Computed values

formula	space group	system	theory	remark	result
SnGe8C	Cm	-	MACE-MPA-0 (machine-learned potential)	-	G_VRH 31.53 GPa; Young's modulus (Voigt–Reuss–Hill average) 81.61 GPa; largest normal-mode wavenumber at the simulation cell's Brillouin-zone center 469.3 cm^-1; Voigt-Reuss-Hill Poisson ratio ν_VRH 0.294; Vickers hardness (empirical model) 4.761 GPa; polycrystalline longitudinal elastic wave velocity vl 4.470 km/s
Ti₂NiAl₃(101̄0)	P6₃/mmc	8.8 Å film	PBEsol+DMFT	-	computed E_gap 0.0 eV
SrMg6Ge2	P4/mmm	Si substituting for Ge, 1 in 8	PBEsol+D3(BJ)	doubtful: it includes the strain energy of another functional's geometry	substitutional energy 0.3 eV
ordered GaP₀.₄As₀.₆	Imm2	-	WC	-	effective mass of electrons 0.06 m_e
ScBiO₃(100)	Pnma	8.8 Å film	DFT-HSE06	-	computed E_gap 3.2 eV
ScFe4Si2	P42/mnm	(001) surface, 7.4 Å film	DFT-PBEsol	-	mean density of states in a window of roughly ±0.2 eV centred on EF 0.881 states/eV per atom; spin polarisation near the Fermi level -8.61 %; maximum atom-resolved spin moment 2.030 μ_B
HfCoSi	Pnma	Au_Co center, 1 in 8	SevenNet-l3i5 (machine-learned potential)	-	substitutional energy 1.3 eV
Sc4FeCo3	I4/mmm	(100) surface, 10.8 Å film	DFT-r2SCAN	-	mean density of states in a window of roughly ±0.2 eV centred on EF 0.627 states/eV per atom; spin polarisation near the Fermi level -28.20 %; maximum atom-resolved spin moment 2.644 μ_B